First-principles data

| Compound | Space group | System | Functional | Remark | Result | lab value |
|---|---|---|---|---|---|---|
| Pd2Ge | No. 157 | - | OFR2 | - | density of states within about 0.4 eV of the Fermi energy 0.239 states/eV per atom | - |
| PtCuAl(11-20) surface | No. 164 | 4.2 Å thick film | GGA-PBEsol | - | calculated E_gap 0.00 eV | - |
| Cs3KS2 | P-4m2 | neutral K vacancy, 24-atom cell | LDA | - | total magnetic moment per cell 0.915 μB; maximum site-projected spin moment 0.084 μB | - |
| Ca2PtAu | P4/mmm | (110) surface, 5.0 Å film | r²SCAN | - | work function 2.68 eV | - |
| HfNb2TiO8(1 0 0) surface | No. 35 | 10.1 Å thick film | LDA | doubtful: it includes the strain energy of another functional's geometry | surface energy σ 1.04 J m⁻² | - |
| LiYF4 | I41/a | - | GW (G0W0 from r2SCAN) | - | calculated lowest direct bandgap 11.66 eV | band gap 10.5 eV |
| CrHfCN | P3m1 | neutral Hf-on-Cr antisite (site 1 of 3), 48-atom cell, from the pure elements | GGA-PBEsol | - | formation energy E_f -2.35 eV | - |
| Mg3La3Ir2Au | No. 189 | - | HISS | - | density of states within about 0.2 eV of the Fermi energy 0.557 states/eV per atom | - |